Simulation summary

open-framework Si (Si24) (Cmcm), Zn substituting for Si (site 1 of 3), 1 in 60; GGA-PBEsol (remark: doubtful); substitutional energy 1.89 eV
Cd2S5Se2Zn5 (R3m), Sb_{S} (site 4 of 5), sublattice concentration 1/15; GGA-PBEsol; substitutional energy 2.98 eV
roquesite (CuInS2), Rh_{Cu}, sublattice concentration 1/8; SOGGA11 (remark: doubtful: it includes the strain energy of another functional's geometry); substitutional energy 1.66 eV
CoRu3Si4Y2 (P-4m2), Fe_{Co}, sublattice concentration 1/4; HSE; substitutional energy 1.16 eV